First-principles data

optB86b-vdW on r2SCAN geometries gives Ru solute in Mo (Im-3m, cubic) (remark: the same calculation in r2SCAN missed its lab check on differences between solutes) an activation energy for vacancy-mediated diffusion at equilibrium, referenced to the most stable site of 3.61 eV. DFT (r2SCAN) predicts that Cu solute in Ir (Fm-3m, cubic) (remark: this method missed its lab check on differences between solutes) has an activation energy for vacancy-mediated diffusion at equilibrium, referenced to the most stable site of 4.00 eV. DFT (r2SCAN) predicts that Ag solute in Rh (Fm-3m, cubic) (remark: this method missed its lab check on differences between solutes) has an activation energy for vacancy-mediated diffusion at equilibrium, referenced to the most stable site of 3.48 eV. PBEsol on r2SCAN geometries predicts that Al solute in W (Pm-3n, cubic) (remark: the same calculation in r2SCAN missed its lab check on differences between solutes) has an activation energy for vacancy-mediated diffusion at equilibrium, referenced to the most stable site of 6.40 eV.